First-principles data

optB88-vdW//rev-vdW-DF2 predicts that H loss from cyclo[C(CH₂CH₃)CH₂CH₂CHCHCH]* to the surface, giving cyclo[C(CH₂CH₃)CH₂CHCHCHCH]* + H*, on Ru(101̄1) (remark: not checked against measurements) has a ΔrE for separately adsorbed species of -0.61 eV.

optB88-vdW//rev-vdW-DF2 gives the reaction acac* + H2O* → Hacac* + OH* on Rh(111) (Hacac: acetylacetone (enol), acac: acetylacetonate) (remark: not checked against measurements) a ΔrE for separately adsorbed species of 0.11 eV.

r2SCAN+rVV10//rev-vdW-DF2 gives the reaction SiCl4* → SiCl3* + Cl* on Si-terminated tetragonal MoSi2(112) precovered with 3.2 CH per nm² (1.24 nm² cell) (remark: not checked against measurements) a ΔrE for separately adsorbed species of -1.90 eV.

RPBE//rev-vdW-DF2 predicts that Hacac* → acac* + H* on the Co(0001) surface (Hacac: acetylacetone (enol), acac: acetylacetonate) (remark: not checked against measurements) has a ΔrE for separately adsorbed species of -0.60 eV.

RPBE//r2SCAN+rVV10 predicts that the reaction H2 → H* + H* (on the surface's metal atoms) on bare tetragonal W2N(001), of the β-Mo2N type (1.46 nm² cell) (remark: not checked against measurements; its electronic state is in doubt; the slab has a lower form) has a reaction energy to the adsorbed products relative to the separated reactants (annealed surface) of -0.93 eV.

HSE06-D3(BJ)//r2SCAN+rVV10 predicts that the etch step (*N)2(*NH)Si(NH2) + H2O(g) → (*N)2(*NH)Si(OH) + NH3(g) (H2O replacing NH2) on NH₂/NH-terminated a-Si₃N₄ (4.3 NH₂ nm⁻², 4.3 NH nm⁻²) (Si site with initial Si-N bond lengths of 1.71, 1.71, 1.81 and 1.85 Å, cleavage of the 1.71 Å bond, 1.16 nm² surface cell) (remark: not checked against measurements; its edge-sharing tetrahedra may be unusually reactive; one patch of a glass that a learned potential made; one site of one small amorphous model; other bonds change too; the surface is metastable, as it has a lower form) has an E(separated products) − E(separated reactants) of -0.07 eV and an E(adsorbed products) − E(separated reactants) of -0.64 eV.

optB88-vdW//r2SCAN+rVV10 gives the reaction [C2H5O]* + HfCl4 → Cl* + [C2H5O]HfCl3 at a full inhibitor layer of ethanol (bound by EtOH → C2H5O* + ½ H2; 5.9 per nm²), less one molecule per cell, on clean Mo(110) surface (A = 1.54 nm² per cell) (remark: not checked against measurements; the reference layer relaxed to a lower form) a reaction energy with the products still adsorbed, referenced to the separated reactants of -0.85 eV and a ΔE, separated reactants → separated products of 0.26 eV.

optB88-vdW//rev-vdW-DF2 predicts that the reaction Ni(CH2CHCH2)(Cp)* → Ni(CH2CHCH2)* + (Cp)* on Al/Ni-terminated NiAl(110) precovered with 12.8 Al per nm² (in-plane cell area 0.94 nm²) (remark: this method puts whole depositions too far uphill; the surface itself rearranges) has a ΔrE for separately adsorbed species of -2.24 eV.